Computed values

We ran r2SCAN meta-GGA on KLiInF5 (C2/c) and found that its electron DOS effective mass is 0.69 mₑ, its CB effective density of states at 300 K is 1.5e+19 cm⁻³, its spacing of the two lowest CBs is 2.21 eV, its mh is 11 mₑ, its DOS effective mass m*_DOS (holes) is 23 mₑ and its valence-band effective DOS at 300 K is 2.8e+21 cm⁻³.
We ran r2SCAN+rVV10 on AgZn2InTe4 (I-42m) and found that its electron DOS effective mass is 0.098 mₑ, its CB effective density of states at 300 K is 7.7e+17 cm⁻³, its spacing of the two lowest CBs is 1.19 eV, its mh is 0.48 mₑ, its DOS effective mass m*_DOS (holes) is 1.1 mₑ and its valence-band effective DOS at 300 K is 2.8e+19 cm⁻³.
We ran r2SCAN+rVV10 on KMgInCl6 (P-31c) and found that its electron DOS effective mass is 0.96 mₑ, its CB effective density of states at 300 K is 2.4e+19 cm⁻³, its spacing of the two lowest CBs is 0.06 eV, its mh is 7.1 mₑ, its DOS effective mass m*_DOS (holes) is 18 mₑ and its valence-band effective DOS at 300 K is 1.8e+21 cm⁻³.
We ran r2SCAN+rVV10 on Cs2AuI4 (P4/mmm) and found that its electron DOS effective mass is 3.1 mₑ, its CB effective density of states at 300 K is 1.4e+20 cm⁻³, its E(next same-spin CB) − E(lowest CB) is 1.67 eV, its mh is 1.5 mₑ, its DOS effective mass m*_DOS (holes) is 2.7 mₑ and its valence-band effective DOS at 300 K is 1.1e+20 cm⁻³.
When C11H16N6O6 (P-1) is calculated with r2SCAN+rVV10, the electron DOS effective mass is 9.9 mₑ, the CB effective density of states at 300 K is 7.8e+20 cm⁻³, the spacing of the two lowest CBs is 0.00 eV, the mh is 13 mₑ, the DOS effective mass m*_DOS (holes) is 8.9 mₑ and the valence-band effective DOS at 300 K is 6.7e+20 cm⁻³.
When Sr2UPuO6 (P21/c) is calculated with r2SCAN+U, the electron DOS effective mass is 1.9 mₑ, the CB effective density of states at 300 K is 6.6e+19 cm⁻³, the E(next same-spin CB) − E(lowest CB) is 0.04 eV, the separation between Ec↑ and Ec↓ is 0.57 eV, the mh is 26 mₑ and the DOS effective mass m*_DOS (holes) is 8.0 mₑ.
We ran r2SCAN+rVV10 on RbTl2UBr8 (P2/m) and found that its electron DOS effective mass is 14 mₑ, its CB effective density of states at 300 K is 1.3e+21 cm⁻³, its E(next same-spin CB) − E(lowest CB) is 0.00 eV, its mh is 5.5 mₑ, its DOS effective mass m*_DOS (holes) is 7.8 mₑ and its valence-band effective DOS at 300 K is 5.5e+20 cm⁻³.
When Rb3TbHo2Se6 (C2/m) is calculated with r2SCAN+rVV10, the electron DOS effective mass is 1.3 mₑ, the CB effective density of states at 300 K is 3.7e+19 cm⁻³, the spacing of the two lowest CBs is 0.37 eV, the mh is 0.72 mₑ, the DOS effective mass m*_DOS (holes) is 1.4 mₑ and the valence-band effective DOS at 300 K is 4.2e+19 cm⁻³.
When Rb2PtTe2 (Immm) is calculated with r2SCAN+rVV10, the electron DOS effective mass is 1.9 mₑ, the CB effective density of states at 300 K is 6.6e+19 cm⁻³, the spacing of the two lowest CBs is 1.98 eV, the mh is 1.3 mₑ, the DOS effective mass m*_DOS (holes) is 4.9 mₑ and the valence-band effective DOS at 300 K is 2.7e+20 cm⁻³.
When cadmium hydroxyfluoride (P212121) is calculated with r2SCAN meta-GGA, the electron DOS effective mass is 0.39 mₑ, the CB effective density of states at 300 K is 6.1e+18 cm⁻³, the spacing of the two lowest CBs is 3.86 eV, the mh is 3.6 mₑ, the DOS effective mass m*_DOS (holes) is 10 mₑ and the valence-band effective DOS at 300 K is 8.2e+20 cm⁻³.
When Al4C2SeS (I-4) is calculated with r2SCAN meta-GGA, the electron DOS effective mass is 0.34 mₑ, the CB effective density of states at 300 K is 4.9e+18 cm⁻³, the spacing of the two lowest CBs is 1.74 eV, the mh is 0.81 mₑ, the DOS effective mass m*_DOS (holes) is 2.3 mₑ and the valence-band effective DOS at 300 K is 8.8e+19 cm⁻³.
We ran r2SCAN meta-GGA on Ba2TbAg5S6 (C2/m) and found that its electron DOS effective mass is 0.63 mₑ, its CB effective density of states at 300 K is 1.3e+19 cm⁻³, its spacing of the two lowest CBs is 0.68 eV, its mh is 1.1 mₑ, its DOS effective mass m*_DOS (holes) is 1.1 mₑ and its valence-band effective DOS at 300 K is 3e+19 cm⁻³.
When RbRhAs2O7 (P-1) is calculated with r2SCAN meta-GGA, the electron DOS effective mass is 3.6 mₑ, the CB effective density of states at 300 K is 1.7e+20 cm⁻³, the spacing of the two lowest CBs is 0.16 eV, the mh is 5.2 mₑ, the DOS effective mass m*_DOS (holes) is 5.8 mₑ and the valence-band effective DOS at 300 K is 3.5e+20 cm⁻³.
We ran r2SCAN+rVV10 on MnPt3Se8 (R-3m) and found that its electron DOS effective mass is 0.57 mₑ, its CB effective density of states at 300 K is 1.1e+19 cm⁻³, its E(next same-spin CB) − E(lowest CB) is 0.17 eV, its mh is 0.91 mₑ, its DOS effective mass m*_DOS (holes) is 2.5 mₑ and its valence-band effective DOS at 300 K is 9.9e+19 cm⁻³.
We ran r2SCAN+rVV10 on tin disulfide (P63/mmc) and found that its electron DOS effective mass is 1.2 mₑ, its CB effective density of states at 300 K is 3.2e+19 cm⁻³, its spacing of the two lowest CBs is 0.17 eV, its mh is 1.0 mₑ, its DOS effective mass m*_DOS (holes) is 6.4 mₑ and its valence-band effective DOS at 300 K is 4.1e+20 cm⁻³.
When K3UNb2O9 (P-3m1) is calculated with r2SCAN+U, the electron DOS effective mass is 2.1 mₑ, the CB effective density of states at 300 K is 7.9e+19 cm⁻³, the E(next same-spin CB) − E(lowest CB) is 0.00 eV, the separation between Ec↑ and Ec↓ is 0.04 eV, the DOS effective mass m*_DOS (holes) is 27 mₑ and the valence-band effective DOS at 300 K is 3.5e+21 cm⁻³.
When Na4Tb3BiS8 (R-3m) is calculated with r2SCAN meta-GGA, the electron DOS effective mass is 1.1 mₑ, the CB effective density of states at 300 K is 3e+19 cm⁻³, the spacing of the two lowest CBs is 0.00 eV, the mh is 1.3 mₑ, the DOS effective mass m*_DOS (holes) is 5.4 mₑ and the valence-band effective DOS at 300 K is 3.1e+20 cm⁻³.
We ran r2SCAN+U on Ba4CeMn3O12 (R-3m) and found that its electron DOS effective mass is 40 mₑ, its CB effective density of states at 300 K is 6.4e+21 cm⁻³, its E(next same-spin CB) − E(lowest CB) is 0.00 eV, its mh is 2.6 mₑ, its DOS effective mass m*_DOS (holes) is 2.3 mₑ and its valence-band effective DOS at 300 K is 8.6e+19 cm⁻³.
When PbAlF5 (I4/m) is calculated with r2SCAN meta-GGA, the electron DOS effective mass is 0.89 mₑ, the CB effective density of states at 300 K is 2.1e+19 cm⁻³, the spacing of the two lowest CBs is 0.09 eV, the mh is 5.5 mₑ, the DOS effective mass m*_DOS (holes) is 11 mₑ and the valence-band effective DOS at 300 K is 9e+20 cm⁻³.
When Tl3Ge2Cl7 (I4/mmm) is calculated with r2SCAN+rVV10, the electron DOS effective mass is 1.3 mₑ, the CB effective density of states at 300 K is 3.5e+19 cm⁻³, the spacing of the two lowest CBs is 0.00 eV, the mh is 0.18 mₑ, the DOS effective mass m*_DOS (holes) is 0.48 mₑ and the valence-band effective DOS at 300 K is 8.4e+18 cm⁻³.
We ran r2SCAN meta-GGA on BaV2O5(SeO3) (Pnma) and found that its electron DOS effective mass is 4.4 mₑ, its CB effective density of states at 300 K is 2.3e+20 cm⁻³, its spacing of the two lowest CBs is 0.00 eV, its mh is 10 mₑ, its DOS effective mass m*_DOS (holes) is 11 mₑ and its valence-band effective DOS at 300 K is 9.6e+20 cm⁻³.
When GdBi2O4F (P4/mmm) is calculated with r2SCAN meta-GGA, the electron DOS effective mass is 0.29 mₑ, the CB effective density of states at 300 K is 4e+18 cm⁻³, the E(next same-spin CB) − E(lowest CB) is 3.02 eV, the mh is 1.1 mₑ, the DOS effective mass m*_DOS (holes) is 2.4 mₑ and the valence-band effective DOS at 300 K is 9.2e+19 cm⁻³.
When indium tantalate (Pnc2) is calculated with r2SCAN meta-GGA, the electron DOS effective mass is 1.3 mₑ, the CB effective density of states at 300 K is 3.9e+19 cm⁻³, the spacing of the two lowest CBs is 0.45 eV, the mh is 2.2 mₑ, the DOS effective mass m*_DOS (holes) is 4.6 mₑ and the valence-band effective DOS at 300 K is 2.5e+20 cm⁻³.
We ran r2SCAN meta-GGA on Ca2Ti2O5Se2 (C2/m) and found that its electron DOS effective mass is 0.58 mₑ, its CB effective density of states at 300 K is 1.1e+19 cm⁻³, its spacing of the two lowest CBs is 0.85 eV, its mh is 1.9 mₑ, its DOS effective mass m*_DOS (holes) is 2.8 mₑ and its valence-band effective DOS at 300 K is 1.2e+20 cm⁻³.
We ran r2SCAN meta-GGA on SrZnBe2F8 (C2/m) and found that its electron DOS effective mass is 0.61 mₑ, its CB effective density of states at 300 K is 1.2e+19 cm⁻³, its spacing of the two lowest CBs is 2.13 eV, its mh is 22 mₑ, its DOS effective mass m*_DOS (holes) is 27 mₑ and its valence-band effective DOS at 300 K is 3.5e+21 cm⁻³.
We ran r2SCAN+rVV10 on KTlIn2Cl4 (P2/m) and found that its electron DOS effective mass is 0.50 mₑ, its CB effective density of states at 300 K is 8.8e+18 cm⁻³, its spacing of the two lowest CBs is 0.20 eV, its mh is 0.42 mₑ, its DOS effective mass m*_DOS (holes) is 0.57 mₑ and its valence-band effective DOS at 300 K is 1.1e+19 cm⁻³.
We ran r2SCAN meta-GGA on potassium metagallate (Pbca) and found that its electron DOS effective mass is 0.39 mₑ, its CB effective density of states at 300 K is 6.2e+18 cm⁻³, its spacing of the two lowest CBs is 0.64 eV, its mh is 9.5 mₑ, its DOS effective mass m*_DOS (holes) is 13 mₑ and its valence-band effective DOS at 300 K is 1.2e+21 cm⁻³.
When PbDyCuSe3 (Pnma) is calculated with r2SCAN meta-GGA, the electron DOS effective mass is 2.6 mₑ, the CB effective density of states at 300 K is 1e+20 cm⁻³, the spacing of the two lowest CBs is 0.00 eV, the mh is 0.91 mₑ, the DOS effective mass m*_DOS (holes) is 1.2 mₑ and the valence-band effective DOS at 300 K is 3.3e+19 cm⁻³.
When Nd2MoTe4O14 (P-1) is calculated with r2SCAN meta-GGA, the electron DOS effective mass is 2.2 mₑ, the CB effective density of states at 300 K is 8.4e+19 cm⁻³, the spacing of the two lowest CBs is 0.20 eV, the mh is 2.8 mₑ, the DOS effective mass m*_DOS (holes) is 3.7 mₑ and the valence-band effective DOS at 300 K is 1.8e+20 cm⁻³.
When Li2NiSn3O8 (R-3m) is calculated with r2SCAN+U, the electron DOS effective mass is 0.37 mₑ, the CB effective density of states at 300 K is 5.7e+18 cm⁻³, the E(next same-spin CB) − E(lowest CB) is 1.32 eV, the mh is 16 mₑ, the DOS effective mass m*_DOS (holes) is 24 mₑ and the valence-band effective DOS at 300 K is 3e+21 cm⁻³.
We ran r2SCAN meta-GGA on LiPuS2 (R-3m) and found that its electron DOS effective mass is 18 mₑ, its CB effective density of states at 300 K is 1.9e+21 cm⁻³, its E(next same-spin CB) − E(lowest CB) is 0.02 eV, its separation between Ec↑ and Ec↓ is 0.99 eV, its mh is 0.69 mₑ and its DOS effective mass m*_DOS (holes) is 0.66 mₑ.
When CsPaBr4 (C2/m) is calculated with r2SCAN+rVV10, the electron DOS effective mass is 1.1 mₑ, the CB effective density of states at 300 K is 2.7e+19 cm⁻³, the E(next same-spin CB) − E(lowest CB) is 0.92 eV, the separation between Ec↑ and Ec↓ is 0.54 eV, the mh is 27 mₑ and the DOS effective mass m*_DOS (holes) is 13 mₑ.